DFT results

Compound  Space group  System  lab value  Method  Calculated Eg [eV]
cassiterite (SnO2)  -  -  band gap = 3.7 eV (rutile)  DFT (r2SCAN)  1.91
ScInN2  No. 123  +1.5% uniaxial strain along [001]  -  GW (G0W0@LDA)  1.30